Computed values

compound  system  functional  remark  result
clean Si(100)-p(2×2) asymmetric-dimer surface after addition of 13.5 F/nm²  one impact of a neutral 5 eV F atom, along the surface normal, aiming point 0.1 Å from the uppermost Si atom, trajectory missing F 0.8 Å above the top by 1.30 Å and F 0.6 Å above the top by 1.50 Å, 0 K slab, depth d > 0 below the host's highest atom, d < 0 above it  r2SCAN molecular dynamics  the total energy wasn't well conserved; one trajectory, not a mean  total kinetic energy of the slab atoms after 58.6 fs 2.26 eV; total kinetic energy of the slab atoms after 84.7 fs 3.22 eV; total kinetic energy of the slab atoms after 108.1 fs 4.18 eV; total kinetic energy of the slab atoms after 142 fs 2.46 eV; total kinetic energy of the slab atoms after 198.2 fs 4.00 eV; total kinetic energy of the slab atoms after 223.9 fs 3.52 eV
hydroxylated monoclinic HfO2(-111), with 2.3 terminal OH and 2.3 bridging OH per nm², after 4.6 exchanges per nm² of OH for F  one impact of a neutral 50 eV Ar atom, incident along the normal, aimed at a point 0.1 Å from the highest Hf atom, on a line that passes 1.88 Å from F 0.6 Å above the top and 0.10 Å from Hf 0.4 Å below the top, slab at 0 K, depths below the host's highest atom, negative above it  r2SCAN molecular dynamics  the pseudopotentials make the closest collision's repulsion too high; one trajectory, not a mean  total kinetic energy of the slab atoms after 0.8 fs 0.00 eV; total kinetic energy of the slab atoms after 5 fs 0.00 eV; total kinetic energy of the slab atoms after 9.2 fs 0.00 eV; total kinetic energy of the slab atoms after 13.4 fs 0.01 eV; total kinetic energy of the slab atoms after 17.7 fs 0.14 eV; total kinetic energy of the slab atoms after 22.7 fs 7.24 eV
α-quartz SiO2(0001) with 9.7 geminal silanols per nm², after 9.7 exchanges per nm² of OH for Cl  one impact of a neutral 50 eV Ar atom, incident along the normal, aimed at a point 0.1 Å from the highest Si atom, on a line that passes 1.31 Å from Cl 1.5 Å above the top and 0.10 Å from Si at the top, slab at 0 K, depths below the host's highest atom, negative above it  r2SCAN molecular dynamics  one trajectory, not a mean  total kinetic energy of the slab atoms after 0.8 fs 0.00 eV; total kinetic energy of the slab atoms after 5 fs 0.00 eV; total kinetic energy of the slab atoms after 9.2 fs 0.01 eV; total kinetic energy of the slab atoms after 13.4 fs 0.20 eV; total kinetic energy of the slab atoms after 17.8 fs 2.39 eV; total kinetic energy of the slab atoms after 23.7 fs 10.43 eV
pristine W(110)  one impact of a neutral 75 eV Ar atom, incidence: normal, impact parameters: 0.87 Å (first-layer W) and 0.84 Å (W, 2.1 Å deep), slab temperature: 0 K, depth origin: topmost host atom, positive downward  r2SCAN molecular dynamics  one trajectory, not a mean  total kinetic energy of the slab atoms after 0.7 fs 0.00 eV; total kinetic energy of the slab atoms after 4.1 fs 0.00 eV; total kinetic energy of the slab atoms after 7.5 fs 0.00 eV; total kinetic energy of the slab atoms after 10.9 fs 0.00 eV; total kinetic energy of the slab atoms after 14.4 fs 0.03 eV; total kinetic energy of the slab atoms after 18.4 fs 2.86 eV